At the DFT-PBEsol level, Rb2PoCl6 in I4/m shows an incompressibility of 10 GPa.
At the hybrid DFT (HSE06) level, a freestanding sheet of SnGeS3 in P2_1/c (1-layer) shows an electron affinity of 3.4 eV.
According to mBEEF, CdHg2Se3 in Cmc2_1 has an enthalpy of formation of -0.4 eV atom⁻¹.
According to HSE12s+SOC, I substituting for S (next to 1 Mo and 2 Nb) in NbMo2ReS8 in Pmm2 (1 in 16) has an electronic density of states near the Fermi level (within about 0.4 eV) of 0.216 states/eV per atom.